DFT results

At the r2SCAN+SOC level, substitutional Mo on the Nb site (site 2 of 2) in C7 Nb2 Si3 Ti2 (space group #8) (sublattice concentration 1/6) shows a density of states within about 0.4 eV of the Fermi level of 0.296 states/eV per atom.
At the PBEsol level, In2Ga3As2Sb3 (space group Imm2) (remark: without LO-TO splitting) shows a highest zone-center phonon frequency of 228 cm-1.
According to r²SCAN, the Ni3 Ti2(001) surface (space group #63) (8.5 Å thick film) has a density of states within about 0.2 eV of the Fermi level of 0.773 states/eV per atom.
According to HISS, a neutral missing Si atom (site 5 of 11) in C1 Ge4 Si11 (space group #8) (supercell of 32 atoms) has a density of states within about 0.4 eV of the Fermi level of 0.120 states/eV per atom.
At the BLYP level, a neutral Al-on-Bi antisite defect in Al1 Bi1 O4 (space group #65) (supercell of 24 atoms) shows a net spin moment of the cell of 0.000 μB and a largest spin moment on one atom of 0.000 μB.
At the HSE06+D3 level, a two-dimensional crystal of Al1 Au1 Br3 Cl1 (space group #1) (2 layers thick) (remark: doubtful) shows an electron affinity of 3.67 eV.
At the SCAN level, Zr4Zn6Al3Sn3 (space group Fmmm) (remark: doubtful: it includes the strain energy of another functional's geometry) shows a formation energy of -0.43 eV/atom.
At the HSE06 level, the Ge2 Ir2 U1(100) surface (space group #129) (4.1 Å thick film) (remark: not the ground state) shows a calculated band gap of 0.00 eV.
According to AM05, the P4 Sn3(112̄0) surface (space group #166) (10.2 Å thick film) has a work function of 4.37 eV.
According to LDA, β-Nb₂C has a density of states within about 0.4 eV of the Fermi level of 0.513 states/eV per atom.
At the PBEsol level, a neutral Cu-on-Ni antisite in Ba2NiCu (space group R3m) (28-atom cell) shows a density of states within about 0.4 eV of the Fermi level of 0.838 states/eV per atom.
At the LDA level, the O2 Sn1(001) surface (space group #227) (4.5 Å thick film) shows a surface energy of 1.06 J/m2.
According to LDA, a neutral missing Zr atom (site 1 of 2) in ordered Zr₀.₇₅Ti₀.₂₅N (space group #65) (supercell of 32 atoms) has a density of states within about 0.4 eV of the Fermi level of 0.335 states/eV per atom.
At the TASK level, a neutral H interstitial in Hf3VO8 (space group C2/m) (36-atom cell) shows a net spin moment of the cell of 4 μB and a largest spin moment on one atom of 1.858 μB.
At the SCAN+rVV10 level, substitutional Br on the S site (3-fold site) in Ag2 Cr2 S6 Si1 (space group #12) (sublattice concentration 1/18) (remark: not the ground state) shows a calculated widest gap near the Fermi level of 0.965 eV and a calculated gap between filled and empty levels of 0.000 eV.
According to r2SCAN+rVV10, the (010) surface of NbRhNi (space group Amm2) (5.4 Å film) (remark: doubtful: the cell's symmetry or starting geometry may have kept it from a lower structure) has a work function of 4.51 eV.
According to r2SCAN+SOC, a neutral Au-on-Pt antisite (site 3 of 3) in La4Pt3Au (space group Pmm2) (32-atom cell, from the pure elements) (remark: doubtful: it includes the strain energy of another functional's geometry) has a formation energy of 0.50 eV.
According to PBEsol, Ir4 Ru5 (space group #139) has an elastic constant C33 of 611.0 GPa, an elastic constant C44 of 297.1 GPa, a Poisson's ratio (Hill average) of 0.227, a longitudinal speed of sound in a polycrystal of 6.340 km/s, a transverse speed of sound in a polycrystal of 3.770 km/s and an elastic Debye temperature of 520.0 K.
At the HSE12+SOC level, ordered Sc₀.₇₅Ga₀.₂₅N (space group #12) shows a calculated band gap of 2.01 eV.
According to optB88-vdW, a thin film exposing the (110) face of Mo1 O2 (thickness ≈ 10 Å, S substituted for the outermost O) has a density of states within about 0.2 eV of the Fermi level of 0.563 states/eV per atom.
According to BEEF-vdW, Cs1 F6 Li1 Zr1 (space group #149) (remark: doubtful: it includes the strain energy of another functional's geometry) has a formation energy of -3.55 eV/atom.
According to r2SCAN-L, Nb5Te4 (space group I4/m) has a density of states within about 0.4 eV of the Fermi level of 0.648 states/eV per atom.
At the PBEsol level, Co3 Ir3 La2 Rh4 (space group #44) shows a formation energy of -0.19 eV/atom.
According to PET-OMat-S (machine-learned potential), Au1 Ir1 V6 (space group #200) has a volume of 14.0 Å³/atom.